H interstitial in amorphous SnO2 (sample average) was studied in HSE06 (remark: a learned potential made the glass; not checked against measurements; the RPA puts such levels lower in energy), where its energy below the CB edge at which the formation energies of the most stable +1 site and the most stable -1 site cross (hydride only for charge -1) equals -1.29 eV.